Relaxed structures from a DFT study of an O vacancy near the interface of HfO2/SiO2 on Si(001) (model 2)

They can include metastable forms and reference structures, such as a clean host or a free molecule. Learned potentials proposed many of the starting structures, and made any amorphous part.

A reaction's end (H6Hf33O130Si122), relaxed in r2SCAN:
291
Lattice="10.8885 0 0 0 10.8885 0 -0.2638 -0.329 39.0348" pbc="T T T"
O 7.953 7.976 0.196
O 2.669 2.566 0.349
O 2.744 8.054 0.254
Si 7.356 1.617 0.64
Si 1.652 6.881 0.592
Si 9.025 9.166 0.559
Si 1.578 1.414 0.731
Si 8.974 3.427 0.723
Si 6.841 6.87 0.679
Si 3.847 9.176 0.74
Si 3.751 3.702 0.795
Si 10.778 8.009 1.737
Si 5.465 2.511 1.858
Si 8.028 5.226 1.911
Si 10.773 2.518 1.958
Si 2.671 10.715 2.037
Si 8.093 10.747 2.045
Si 2.619 5.3 2.067
Si 5.369 8.02 2.083
Si 9.463 6.623 3.206
Si 4.091 1.189 3.316
Si 1.208 3.927 3.345
Si 6.697 3.904 3.328
Si 1.221 9.325 3.265
Si 9.521 1.136 3.393
Si 4.023 6.616 3.406
Si 6.699 9.42 3.404
Si 2.662 2.559 4.64
Si 8.112 7.988 4.635
Si 8.101 2.541 4.67
Si 5.364 5.238 4.734
Si 10.761 5.295 4.688
Si 2.605 7.994 4.668
Si 10.843 10.663 4.732
Si 5.346 10.738 4.771
Si 1.327 1.176 6.031
Si 1.265 6.632 6.042
Si 6.746 6.629 6.03
Si 6.744 1.208 6.069
Si 3.988 3.895 6.074
Si 9.429 3.911 6.059
Si 3.96 9.344 6.067
Si 9.447 9.323 6.063
Si 10.831 2.534 7.384
Si 5.382 2.556 7.428
Si 2.625 5.275 7.41
Si 8.075 5.275 7.422
Si 5.353 7.971 7.394
Si 10.809 7.974 7.423
Si 2.633 10.712 7.44
Si 8.084 10.708 7.41
Si 4.026 1.178 8.764
Si 9.457 1.182 8.761
Si 1.283 3.902 8.768
Si 6.726 3.926 8.807
Si 3.989 6.622 8.789
Si 9.443 6.624 8.78
Si 1.261 9.342 8.796
Si 6.717 9.333 8.757
Si 2.681 2.552 10.107
Si 8.138 2.575 10.14
Si 10.787 5.248 10.123
Si 8.083 7.989 10.135
Si 5.368 10.694 10.114
Si 10.751 10.669 10.145
Si 5.341 5.265 10.171
Si 2.632 7.992 10.164
Si 1.276 1.175 11.377
Si 6.768 1.167 11.42
Si 1.224 6.609 11.485
Si 6.732 6.635 11.499
Si 4.017 9.363 11.512
Si 4.018 3.873 11.55
Si 9.481 3.932 11.571
Si 9.39 9.325 11.577
Si 0.044 2.517 12.817
Si 5.477 2.475 12.839
Si 2.577 5.252 12.835
Si 2.585 10.751 12.775
Si 8.052 5.295 12.924
Si 10.727 7.898 12.917
Si 5.421 8.025 12.867
Si 8.032 10.765 12.905
Si 3.962 1.211 14.126
Si 4.015 6.612 14.09
Si 1.248 9.347 14.112
Si 9.507 1.245 14.164
Si 6.792 3.833 14.299
Si 1.317 3.858 14.307
Si 6.636 9.46 14.343
Si 9.334 6.609 14.431
Si 4.966 4.888 15.331
Si 3.38 3.106 15.425
Si 2.758 8.092 15.366
Si 10.336 4.713 15.505
Si 10.639 10.539 15.456
Si 8.606 2.893 15.593
Si 4.813 10.462 15.595
Si 8.267 8.434 15.696
O 3.797 9.219 15.991
O 9.511 9.459 15.995
O 1.944 7.203 16.478
H 0.4 0.241 16.661
H 5.212 5.244 16.759
O 0.184 5.127 16.922
O 5.032 0.346 17.029
O 8.303 2.085 17.007
O 3.808 2.695 16.987
O 7.536 8.344 17.178
Si 1.068 6.331 17.509
Si 4.683 1.684 17.893
O 8.408 5.098 18.172
O 0.022 7.353 18.198
O 7.629 -0.119 18.426
Si 7.688 1.527 18.401
O 6.148 2.108 18.49
O 2.099 5.594 18.536
Si 7.581 9.153 18.584
H 9.114 4.688 18.689
H 7.636 5.066 18.748
O 3.877 7.442 19.048
O 3.662 1.535 19.174
O 8.89 8.645 19.413
O 4.092 9.968 19.396
O 6.309 8.616 19.481
O 8.637 2.053 19.608
Si 10.336 7.92 19.583
Si 3.047 6.197 19.684
Si 4.733 8.564 19.851
Si 3.632 0.355 20.244
O 4.165 5.196 20.254
O 0.57 8.8 20.284
O 10.417 3.865 20.563
O 9.959 6.626 20.563
Si 9.641 2.438 20.847
O 6.78 5.807 20.756
O 2.005 6.593 20.897
O 2.215 -0.066 20.957
O 10.74 1.21 21.034
Si 5.402 5.142 21.293
O 4.254 8.378 21.412
O 4.587 0.679 21.492
O 5.559 3.59 21.68
Hf 8.264 6.729 21.699
Hf 1.947 8.54 21.714
O 7.006 10.499 21.716
Hf 0.258 5.296 21.835
Si 1.021 0.585 21.95
O 8.768 2.486 22.221
O 9.126 8.66 22.23
Si 5.712 0.239 22.516
O 6.84 7.99 22.637
Si 7.73 9.388 22.662
O 0.676 10.047 22.699
O 9.209 5.485 22.829
O 5.089 5.796 22.8
O 1.675 1.609 22.968
O 0.019 3.742 23.047
O 0.575 7.392 22.976
O 2.054 5.07 23.128
O 6.1 1.514 23.454
O 2.93 8.231 23.523
Hf 5.426 3.536 23.621
Hf 4.934 7.752 23.623
O 5.418 10.004 23.684
Hf 9.145 3.383 23.944
Hf 10.376 8.906 24.05
Hf 1.64 3.243 24.132
O 8.175 10.097 24.05
O 3.695 2.824 24.313
O 7.214 4.023 24.278
Hf 1.969 6.608 24.475
O 8.96 7.766 24.998
Hf 6.717 0.403 25.223
O -0.108 2.461 25.216
O 3.829 6.573 25.174
O 8.286 1.893 25.271
O 0.65 5.259 25.34
O 6.161 7.531 25.287
O 0.098 10.298 25.428
O 0.671 7.869 25.627
O 5.225 4.37 25.865
O 9.107 4.52 25.932
O 5.846 1.956 26.134
Hf 9.983 6.376 26.132
O 2.071 3.39 26.151
Hf 9.825 0.868 26.287
Hf 3.928 2.712 26.425
Hf 7.182 3.615 26.397
O 5.74 10.04 26.441
Hf 7.494 8.57 26.474
O 8.239 10.497 26.535
Hf 5.175 6.286 26.75
Hf 0.246 3.743 27.034
O 3.324 0.914 27.19
Hf 1.238 9.484 27.169
O 3.113 8.747 27.276
O 6.858 5.25 27.529
O 8.958 7.559 27.501
O 9.742 2.361 27.685
O 0.065 0.084 27.891
O -0.133 5.592 27.87
O 6.241 7.777 27.857
Hf 4.529 10.091 28.135
O 3.828 6.133 28.233
O 7.252 2.807 28.298
O 3.868 3.406 28.334
O 1.13 2.719 28.521
O 0.76 8.084 28.499
Hf 2.846 1.747 29.149
O 6.473 10.09 29.091
Hf 2.738 7.638 29.238
O 2.367 10.236 29.172
Hf 9.934 7.147 29.305
O 4.65 0.847 29.369
Hf 10.492 1.399 29.448
Hf 7.177 4.503 29.521
O 8.617 0.741 29.615
Hf 6.622 1.277 29.559
O 8.892 5.449 29.736
O 4.43 8.59 29.661
Hf 6.383 8.1 29.915
Hf 4.116 4.686 29.998
O 5.914 6.009 29.99
O 8.524 8.401 30.098
O 5.677 3.18 30.26
O 1.44 1.258 30.512
O 2.701 5.979 30.497
O 2.912 3.192 30.815
O 10.497 10.439 30.789
O 10.474 2.86 31.04
O -0.16 6.465 31.011
O 1.866 8.226 31.045
Hf 1.632 10.196 31.176
Hf 8.52 10.303 31.24
O 7.857 3.821 31.368
O 7.037 1.109 31.498
Hf 9.705 4.734 31.57
O 6.758 9.216 31.674
Hf 1.372 2.72 32.026
O 3.384 10.423 32.037
O 4.943 4.713 32.136
Hf 1.566 6.54 32.239
Hf 6.162 2.867 32.319
O 0.816 4.595 32.473
O 5.417 7.4 32.553
O 1.119 0.725 32.908
O 4.734 1.602 32.909
Si 4.761 5.999 33.138
Si 6.186 8.726 33.121
O 8.857 10.341 33.213
Si 4.198 0.137 33.285
O 9.015 5.401 33.279
O 3.2 6.265 33.343
O 0.605 7.622 33.584
O 5.28 9.902 33.758
O 7.411 8.422 34.146
O 6.604 3.346 34.171
Si 1.664 0.916 34.422
O 1.586 2.615 34.373
O 5.626 5.777 34.474
O 3.153 0.344 34.55
Si 8.556 9.531 34.586
Si 9.256 5.162 34.847
O 10.196 3.824 34.994
Si 0.059 7.657 35.089
Si 6.417 4.562 35.196
O 9.925 8.912 35.214
Si 0.806 3.571 35.523
O 10.062 6.373 35.516
O 0.753 0.397 35.636
O 1.643 4.906 35.75
O 7.891 5.01 35.689
O 7.904 10.385 35.819
O 1.351 7.551 36.102
O 5.501 4.263 36.492
Si 1.942 6.171 36.742
O 0.736 2.665 36.859
O 3.559 6.177 36.93
Si 0.233 1.125 37.001
O 9.522 1.075 37.096
Si 8.351 -0.034 37.298
Si 4.694 5.179 37.547
O 7.121 0.663 38.119
O 1.155 5.877 38.146
O 8.993 9.633 38.175
O 0.861 0.449 38.319
H 9.085 3.486 38.372
O 5.765 6.051 38.388
O 3.943 4.102 38.465
H 4.215 9.44 38.567

A reaction's end (H6Hf33O130Si122), relaxed in r2SCAN:
291
Lattice="10.8885 0 0 0 10.8885 0 -0.2638 -0.329 39.0348" pbc="T T T"
O 7.925 7.984 0.207
O 2.718 8.066 0.265
O 2.638 2.576 0.363
Si 7.336 1.625 0.64
Si 1.629 6.888 0.6
Si 9 9.172 0.566
Si 1.55 1.419 0.74
Si 8.949 3.438 0.732
Si 6.814 6.877 0.689
Si 3.722 3.711 0.804
Si 3.819 9.187 0.752
Si 10.752 8.017 1.745
Si 5.439 2.52 1.86
Si 8.001 5.235 1.923
Si 10.745 2.526 1.968
Si 8.067 10.756 2.048
Si 2.594 5.31 2.079
Si 5.341 8.029 2.094
Si 2.643 10.725 2.052
Si 9.434 6.637 3.216
Si 4.064 1.207 3.324
Si 6.663 3.915 3.335
Si 1.189 9.337 3.277
Si 9.487 1.147 3.402
Si 1.178 3.94 3.355
Si 3.991 6.63 3.42
Si 6.671 9.435 3.41
Si 8.083 8.004 4.645
Si 2.633 2.575 4.651
Si 8.063 2.551 4.677
Si 5.333 5.25 4.746
Si 10.732 5.311 4.697
Si 2.571 8.009 4.682
Si 10.809 10.675 4.744
Si 5.319 10.757 4.776
Si 1.293 1.193 6.038
Si 6.714 6.646 6.038
Si 6.708 1.224 6.088
Si 3.953 3.914 6.091
Si 9.391 3.925 6.056
Si 1.23 6.65 6.059
Si 9.415 9.338 6.08
Si 3.932 9.368 6.069
Si 5.342 2.573 7.449
Si 10.792 2.556 7.382
Si 2.591 5.298 7.43
Si 8.044 5.288 7.423
Si 5.32 7.995 7.395
Si 10.774 7.99 7.448
Si 2.603 10.731 7.445
Si 8.051 10.723 7.428
Si 3.974 1.203 8.785
Si 9.43 1.205 8.766
Si 1.228 3.927 8.775
Si 6.69 3.955 8.816
Si 9.404 6.627 8.796
Si 3.955 6.665 8.798
Si 6.682 9.343 8.771
Si 1.245 9.36 8.807
Si 2.612 2.585 10.118
Si 8.109 2.604 10.138
Si 8.039 7.981 10.15
Si 5.317 10.702 10.117
Si 10.742 10.699 10.141
Si 5.312 5.317 10.169
Si 10.753 5.271 10.159
Si 2.6 8.014 10.202
Si 1.231 1.205 11.421
Si 6.724 1.19 11.385
Si 3.94 3.958 11.511
Si 1.194 6.627 11.537
Si 9.402 9.312 11.529
Si 9.436 3.952 11.599
Si 6.681 6.656 11.556
Si 3.983 9.389 11.557
Si 5.38 2.54 12.715
Si 2.555 -0.097 12.821
Si 8.021 10.73 12.787
Si -0.028 2.534 12.869
Si 2.543 5.287 12.914
Si 5.362 8.043 12.942
Si 8.015 5.302 12.969
Si 10.708 7.935 12.963
Si 9.427 1.15 14.101
Si 3.951 1.332 14.085
Si 6.62 3.839 14.213
Si 3.92 6.689 14.237
Si 1.238 9.387 14.184
Si 6.699 9.511 14.294
Si 1.294 3.819 14.356
Si 9.29 6.637 14.464
Si 8.227 2.608 15.444
Si 4.915 4.931 15.379
Si 3.359 3.15 15.475
H 9.198 3.749 15.48
Si 2.855 8.358 15.533
Si 10.595 10.567 15.483
Si 5.005 10.697 15.479
Si 10.756 5.161 15.638
Si 8.254 8.473 15.719
O 4.009 9.463 15.799
O 1.081 6.219 16.01
O 9.505 9.474 16.07
H 0.318 0.368 16.654
H 5.295 5.217 16.793
O 5.187 0.514 16.952
O 8.114 2.054 16.989
O 3.787 2.74 17.038
O 2.348 8.074 17.07
O 10.421 4.686 17.186
O 7.5 8.361 17.192
H 9.822 3.971 17.403
Si 1.391 6.832 17.456
Si 4.686 1.726 17.919
O 0.017 7.357 18.123
Si 7.623 1.516 18.448
O 2.185 5.758 18.398
O 7.591 -0.121 18.479
O 6.108 2.132 18.635
Si 7.603 9.152 18.611
O 3.624 1.442 19.136
O 4.091 7.317 19.136
O 8.95 8.661 19.37
O 4.159 9.893 19.387
Si 10.369 7.893 19.542
O 8.678 2.061 19.551
O 6.403 8.594 19.581
Si 3.11 6.139 19.665
Si 4.819 8.518 19.913
Si 3.656 0.277 20.222
O 4.119 5.024 20.235
O 0.618 8.742 20.252
O 9.96 6.591 20.49
O 10.508 3.778 20.579
O 6.728 5.794 20.712
Si 9.684 2.377 20.814
O 2.245 -0.146 20.95
O 2.054 6.548 20.862
O -0.136 1.116 20.966
Si 5.391 5.063 21.249
O 4.607 0.645 21.461
O 4.277 8.377 21.456
Hf 8.241 6.701 21.612
O 5.611 3.527 21.665
Hf 1.972 8.484 21.706
O 7.015 10.468 21.742
Hf 0.246 5.254 21.808
Si 1.026 0.518 21.911
O 8.814 2.401 22.189
O 9.113 8.625 22.219
Si 5.704 0.204 22.52
O 6.827 7.932 22.62
O 9.162 5.447 22.731
Si 7.712 9.329 22.675
O 0.684 9.99 22.678
O 5.058 5.723 22.763
O 1.643 1.581 22.915
O 0.578 7.33 22.945
O -0.015 3.766 23.096
O 2.051 5.014 23.107
O 6.077 1.479 23.463
O 2.922 8.174 23.525
Hf 5.413 3.526 23.602
Hf 4.926 7.697 23.608
O 5.396 9.965 23.679
Hf 9.116 3.303 23.925
Hf 10.379 8.834 24.023
Hf 1.62 3.189 24.117
O 8.126 9.998 24.093
O 3.689 2.794 24.301
O 7.205 3.971 24.269
Hf 1.972 6.54 24.46
O 8.966 7.688 24.968
Hf 6.688 0.36 25.229
O -0.126 2.39 25.192
O 3.829 6.512 25.164
O 8.271 1.834 25.262
O 6.152 7.491 25.267
O 0.675 5.202 25.36
O 0.071 10.226 25.412
O 0.667 7.805 25.599
O 5.227 4.343 25.855
O 9.106 4.464 25.904
O 5.837 1.922 26.148
O 2.05 3.298 26.138
Hf 9.989 6.317 26.123
Hf 9.816 0.807 26.279
Hf 3.931 2.708 26.406
Hf 7.178 3.574 26.394
Hf 7.52 8.528 26.423
O 5.714 10.007 26.44
O 8.223 10.459 26.55
Hf 5.176 6.267 26.749
Hf 0.229 3.683 27.019
O 3.347 0.932 27.248
O 3.11 8.75 27.224
Hf 1.214 9.401 27.153
O 6.852 5.209 27.525
O 8.973 7.524 27.474
O 9.736 2.299 27.674
O 6.285 7.745 27.826
O 0.079 0.035 27.878
O -0.172 5.515 27.867
Hf 4.502 10.092 28.128
O 3.837 6.168 28.244
O 7.244 2.771 28.299
O 3.877 3.462 28.312
O 1.118 2.7 28.527
O 0.75 7.982 28.464
O 6.473 10.093 29.07
Hf 2.895 1.848 29.164
O 2.329 10.019 29.192
Hf 9.931 7.091 29.294
Hf 2.727 7.687 29.266
O 4.612 0.807 29.433
Hf 10.515 1.352 29.441
Hf 7.17 4.466 29.516
O 8.618 0.742 29.644
Hf 6.607 1.247 29.57
O 4.465 8.581 29.642
O 8.879 5.409 29.744
Hf 6.416 8.1 29.864
Hf 4.133 4.75 29.997
O 5.937 6.008 29.987
O 8.554 8.397 30.069
O 5.651 3.172 30.255
O 1.505 1.221 30.487
O 2.718 6.009 30.522
O 2.902 3.244 30.803
O 10.505 10.445 30.795
O 10.495 2.814 31.036
O -0.162 6.405 31.003
O 1.815 8.195 31.082
Hf 1.636 10.164 31.183
Hf 8.527 10.287 31.244
O 7.849 3.77 31.362
O 7 1.079 31.51
Hf 9.699 4.682 31.57
O 6.782 9.158 31.664
Hf 1.387 2.697 32.02
O 4.949 4.73 32.132
O 3.382 10.352 32.061
Hf 6.133 2.854 32.311
Hf 1.547 6.502 32.257
O 0.802 4.554 32.488
O 5.353 7.42 32.613
O 1.134 0.719 32.91
O 4.659 1.614 32.859
Si 6.181 8.725 33.121
Si 4.738 5.994 33.163
O 8.854 10.328 33.218
Si 4.191 0.132 33.275
O 9.003 5.354 33.276
O 3.17 6.211 33.374
O 0.57 7.582 33.591
O 5.33 9.954 33.74
O 6.551 3.308 34.178
O 7.4 8.412 34.153
Si 1.673 0.906 34.428
O 1.595 2.603 34.384
O 5.614 5.753 34.489
O 3.161 0.331 34.556
Si 8.543 9.521 34.591
Si 9.24 5.127 34.847
O 10.193 3.798 35.001
Si 0.028 7.631 35.096
Si 6.393 4.528 35.204
O 9.907 8.896 35.225
Si 0.804 3.554 35.527
O 10.026 6.35 35.522
O 0.758 0.385 35.642
O 7.876 4.955 35.685
O 1.628 4.895 35.763
O 7.893 10.381 35.822
O 1.321 7.536 36.109
O 5.483 4.249 36.51
Si 1.924 6.162 36.749
O 0.735 2.652 36.867
O 3.542 6.178 36.934
Si 0.228 1.114 37.002
O 9.516 1.069 37.094
Si 8.338 -0.032 37.298
Si 4.674 5.178 37.552
O 7.112 0.673 38.119
O 1.142 5.875 38.159
O 8.973 9.636 38.184
O 0.844 0.443 38.331
H 9.064 3.497 38.381
O 5.743 6.051 38.398
O 3.913 4.11 38.475
H 4.188 9.455 38.582

A reaction's end (H6Hf33O130Si122), relaxed in r2SCAN:
291
Lattice="10.8885 0 0 0 10.8885 0 -0.2638 -0.329 39.0348" pbc="T T T"
O 7.953 7.976 0.196
O 2.669 2.566 0.348
O 2.744 8.055 0.254
Si 7.356 1.617 0.64
Si 1.652 6.881 0.592
Si 9.025 9.166 0.559
Si 1.577 1.414 0.731
Si 8.974 3.427 0.723
Si 6.841 6.87 0.679
Si 3.847 9.176 0.74
Si 3.751 3.703 0.795
Si 10.778 8.009 1.737
Si 5.464 2.511 1.858
Si 8.028 5.226 1.911
Si 10.773 2.518 1.958
Si 2.671 10.715 2.037
Si 8.093 10.747 2.045
Si 2.619 5.3 2.067
Si 5.369 8.02 2.083
Si 9.462 6.623 3.206
Si 4.091 1.19 3.316
Si 1.208 3.928 3.345
Si 6.697 3.905 3.328
Si 1.221 9.325 3.265
Si 9.521 1.137 3.393
Si 4.022 6.616 3.406
Si 6.699 9.42 3.404
Si 2.662 2.559 4.64
Si 8.112 7.988 4.635
Si 8.101 2.541 4.67
Si 5.364 5.238 4.734
Si 10.761 5.296 4.688
Si 2.604 7.995 4.668
Si 10.842 10.663 4.732
Si 5.346 10.738 4.771
Si 1.327 1.176 6.031
Si 1.265 6.632 6.042
Si 6.746 6.63 6.03
Si 6.744 1.208 6.069
Si 3.988 3.896 6.074
Si 9.429 3.911 6.059
Si 3.96 9.344 6.067
Si 9.447 9.324 6.063
Si 10.831 2.534 7.384
Si 5.381 2.556 7.428
Si 2.625 5.275 7.41
Si 8.075 5.276 7.422
Si 5.353 7.971 7.394
Si 10.809 7.974 7.423
Si 2.633 10.712 7.44
Si 8.084 10.708 7.41
Si 4.026 1.179 8.764
Si 9.457 1.182 8.761
Si 1.283 3.902 8.768
Si 6.726 3.927 8.807
Si 3.989 6.623 8.789
Si 9.443 6.625 8.78
Si 1.261 9.342 8.796
Si 6.716 9.333 8.757
Si 2.681 2.552 10.107
Si 8.138 2.576 10.14
Si 10.787 5.248 10.123
Si 8.083 7.99 10.135
Si 5.368 10.695 10.114
Si 10.751 10.67 10.145
Si 5.341 5.266 10.171
Si 2.632 7.992 10.164
Si 1.276 1.175 11.377
Si 6.768 1.168 11.421
Si 1.224 6.609 11.486
Si 6.732 6.635 11.499
Si 4.017 9.363 11.512
Si 4.018 3.873 11.55
Si 9.48 3.932 11.571
Si 9.39 9.326 11.577
Si 0.044 2.517 12.817
Si 5.477 2.476 12.839
Si 2.577 5.253 12.835
Si 2.585 10.751 12.776
Si 8.051 5.295 12.924
Si 10.727 7.899 12.917
Si 5.42 8.026 12.867
Si 8.032 10.765 12.906
Si 3.962 1.212 14.126
Si 4.015 6.612 14.09
Si 1.248 9.348 14.113
Si 9.507 1.245 14.164
Si 6.792 3.833 14.3
Si 1.316 3.859 14.307
Si 6.636 9.461 14.343
Si 9.334 6.61 14.431
Si 4.966 4.888 15.332
Si 3.379 3.107 15.425
Si 2.758 8.092 15.367
Si 10.336 4.714 15.505
Si 10.639 10.539 15.457
Si 8.606 2.894 15.593
Si 4.813 10.463 15.595
Si 8.267 8.434 15.697
O 3.797 9.22 15.991
O 9.51 9.46 15.995
O 1.944 7.205 16.479
H 0.4 0.241 16.662
H 5.211 5.244 16.761
O 0.184 5.128 16.921
O 5.032 0.347 17.029
O 8.303 2.086 17.007
O 3.808 2.695 16.987
O 7.536 8.343 17.179
Si 1.068 6.331 17.509
Si 4.683 1.684 17.893
O 8.409 5.096 18.175
O 0.022 7.353 18.198
O 7.629 -0.119 18.425
Si 7.688 1.528 18.401
O 6.148 2.108 18.49
O 2.099 5.594 18.536
Si 7.581 9.153 18.584
H 9.113 4.688 18.696
H 7.637 5.071 18.751
O 3.878 7.441 19.048
O 3.662 1.535 19.174
O 8.89 8.646 19.413
O 4.09 9.967 19.396
O 6.309 8.617 19.482
O 8.637 2.053 19.608
Si 10.336 7.921 19.583
Si 3.047 6.197 19.684
Si 4.732 8.564 19.851
Si 3.632 0.354 20.243
O 4.164 5.195 20.254
O 0.569 8.801 20.285
O 10.417 3.865 20.563
O 9.959 6.627 20.562
Si 9.641 2.437 20.847
O 6.78 5.807 20.755
O 2.005 6.593 20.897
O 2.215 -0.066 20.958
O 10.74 1.21 21.034
Si 5.402 5.142 21.293
O 4.254 8.378 21.412
O 4.589 0.679 21.49
O 5.56 3.59 21.68
Hf 8.264 6.73 21.698
Hf 1.948 8.54 21.714
O 7.007 10.5 21.716
Hf 0.258 5.296 21.835
Si 1.021 0.585 21.95
O 8.768 2.486 22.221
O 9.126 8.659 22.23
Si 5.712 0.239 22.516
O 6.84 7.99 22.636
Si 7.731 9.388 22.662
O 0.676 10.047 22.699
O 9.208 5.485 22.828
O 5.089 5.797 22.8
O 1.674 1.609 22.969
O 0.019 3.742 23.047
O 0.575 7.392 22.976
O 2.054 5.07 23.128
O 6.1 1.515 23.454
O 2.931 8.231 23.523
Hf 5.426 3.536 23.621
Hf 4.934 7.752 23.623
O 5.419 10.004 23.683
Hf 9.145 3.382 23.944
Hf 1.64 3.244 24.132
Hf 10.376 8.906 24.05
O 8.176 10.097 24.05
O 3.695 2.825 24.313
O 7.214 4.023 24.279
Hf 1.969 6.608 24.475
O 8.96 7.766 24.998
Hf 6.717 0.402 25.223
O -0.108 2.461 25.216
O 3.83 6.572 25.174
O 8.286 1.893 25.271
O 0.651 5.258 25.34
O 6.161 7.531 25.287
O 0.099 10.298 25.429
O 0.671 7.869 25.627
O 5.226 4.369 25.865
O 9.107 4.52 25.933
O 5.846 1.956 26.134
Hf 9.983 6.376 26.132
O 2.071 3.39 26.151
Hf 9.825 0.868 26.287
Hf 3.928 2.712 26.425
Hf 7.182 3.615 26.397
O 5.74 10.04 26.441
Hf 7.494 8.57 26.474
O 8.239 10.497 26.535
Hf 5.175 6.285 26.75
Hf 0.246 3.743 27.034
O 3.324 0.914 27.19
Hf 1.238 9.483 27.169
O 3.113 8.746 27.276
O 6.858 5.249 27.529
O 8.957 7.559 27.501
O 9.742 2.361 27.685
O 0.065 0.084 27.891
O -0.133 5.592 27.87
O 6.241 7.777 27.857
Hf 4.529 10.091 28.134
O 3.827 6.133 28.232
O 7.252 2.806 28.298
O 3.868 3.405 28.334
O 1.129 2.719 28.521
O 0.76 8.084 28.499
Hf 2.846 1.746 29.149
O 6.473 10.089 29.091
Hf 2.738 7.638 29.237
O 2.367 10.237 29.172
Hf 9.934 7.147 29.305
O 4.65 0.847 29.369
Hf 10.492 1.399 29.448
Hf 7.177 4.503 29.521
O 8.617 0.74 29.614
Hf 6.622 1.277 29.559
O 8.892 5.448 29.735
O 4.429 8.59 29.661
Hf 6.382 8.1 29.915
Hf 4.115 4.685 29.998
O 5.914 6.008 29.99
O 8.524 8.4 30.098
O 5.677 3.179 30.26
O 1.44 1.257 30.512
O 2.7 5.979 30.497
O 2.912 3.191 30.815
O 10.497 10.439 30.789
O 10.474 2.859 31.04
O -0.16 6.465 31.011
O 1.866 8.225 31.044
Hf 1.632 10.196 31.175
Hf 8.519 10.302 31.239
O 7.857 3.821 31.368
O 7.037 1.109 31.498
Hf 9.704 4.733 31.57
O 6.758 9.216 31.674
Hf 1.372 2.72 32.025
O 3.384 10.422 32.037
O 4.943 4.712 32.136
Hf 1.566 6.54 32.239
Hf 6.162 2.866 32.319
O 0.816 4.595 32.473
O 5.417 7.4 32.553
O 1.119 0.724 32.908
O 4.734 1.601 32.909
Si 4.761 5.999 33.138
Si 6.186 8.726 33.121
O 8.857 10.341 33.213
Si 4.197 0.137 33.285
O 9.015 5.401 33.278
O 3.2 6.265 33.343
O 0.605 7.622 33.584
O 5.28 9.901 33.758
O 7.411 8.422 34.146
O 6.603 3.345 34.171
Si 1.664 0.916 34.422
O 1.586 2.615 34.372
O 5.626 5.776 34.474
O 3.153 0.343 34.55
Si 8.556 9.531 34.586
Si 9.255 5.162 34.847
O 10.196 3.823 34.994
Si 0.059 7.656 35.089
Si 6.417 4.561 35.196
O 9.925 8.911 35.214
Si 0.806 3.571 35.522
O 10.062 6.373 35.515
O 0.753 0.397 35.636
O 1.643 4.906 35.749
O 7.891 5.01 35.689
O 7.904 10.384 35.819
O 1.351 7.551 36.102
O 5.501 4.262 36.491
Si 1.942 6.17 36.742
O 0.736 2.665 36.859
O 3.559 6.177 36.93
Si 0.233 1.125 37.001
O 9.521 1.075 37.096
Si 8.351 -0.034 37.298
Si 4.694 5.179 37.546
O 7.121 0.663 38.119
O 1.156 5.877 38.146
O 8.993 9.633 38.175
O 0.861 0.449 38.319
H 9.085 3.486 38.372
O 5.766 6.051 38.388
O 3.943 4.102 38.465
H 4.215 9.44 38.567
